First-principles data

When rhombohedral Mo2ZnC (R3m) is calculated with r2SCAN meta-GGA, the atomic volume is 13 Å³ per atom. When orthorhombic ZrTiAl (Cmcm) is calculated with r2SCAN meta-GGA, the atomic volume is 19 Å³ per atom.